Computed values

[r²SCAN+rVV10] CdSb4Se7 [P-3m1]: formation energy = -0.34 eV/atom
[r²SCAN] V4Mn2Zn3C3 [C2/c]: formation energy = -0.31 eV/atom
[r²SCAN] YScPdCu [F-43m]: formation energy = -0.54 eV/atom
[r²SCAN+rVV10] Cs2SnBr5Cl [I4mm]: formation energy = -1.53 eV/atom
[r²SCAN] Y2Mg2Ru [I4/mmm]: formation energy = -0.25 eV/atom
[r²SCAN] Ca2Cu(AsO4)2·2H2O [P21/c]: formation energy = -1.74 eV/atom
[r²SCAN+rVV10] SrYCuTe3 [P21/m]: formation energy = -1.40 eV/atom
[r²SCAN] HfZr9Al2 [P4/mmm]: formation energy = -0.17 eV/atom
[r²SCAN] Ti2RuSi2 [P4/mbm]: formation energy = -0.83 eV/atom
[r²SCAN] FePt5 [Cmmm]: formation energy = -0.22 eV/atom
[r²SCAN] SrRh2F11 [I4/mcm]: formation energy = -2.19 eV/atom
[r²SCAN] full-Heusler Co2CrGe: formation energy = -0.10 eV/atom
[r²SCAN] BaSrBiInO6 [F-43m]: formation energy = -2.10 eV/atom
[r²SCAN] ScFeCoB2 [I-4m2]: formation energy = -0.49 eV/atom
[r²SCAN+rVV10] NH4InCl4 [I41/a]: formation energy = -1.00 eV/atom
[r²SCAN] KClF6 [R-3]: formation energy = -1.27 eV/atom
[r²SCAN+rVV10] C16H13ClO2 [P1]: formation energy = -0.11 eV/atom
[r²SCAN+rVV10] Cs3Er2NpS6 [C2/m]: formation energy = -2.09 eV/atom
[r²SCAN+rVV10] SrMnSb2 [P4/nmm]: formation energy = -0.76 eV/atom
[r²SCAN+rVV10] Fr5RbH6 [C2/m]: formation energy = -0.23 eV/atom
[r²SCAN] LaNiRhGaSn [P4/nmm]: formation energy = -0.70 eV/atom
[r²SCAN] CoNiZnAl [P4mm]: formation energy = -0.36 eV/atom
[r²SCAN] Hf4AuGeC2 [P-6m2]: formation energy = -0.84 eV/atom
[r²SCAN] NiGe2P3 [Imm2]: formation energy = -0.20 eV/atom